Computed values

InGaAs2, knocked-on indium atom, CuAu-type ordered zincblende, As_4 first-neighbour shell, 144 atoms, T = 0 K, direction [-0.52 -0.3 1] at 24° to the closest bond, passing 1.1 Å from the As atom 2.4 Å ahead; r2SCAN molecular dynamics (remark: not checked against measurements); minimum recoil energy to leave any persistent lattice defect 16.4 eV; threshold displacement energy for Frenkel pair formation (not necessarily involving the struck atom) 16.4 eV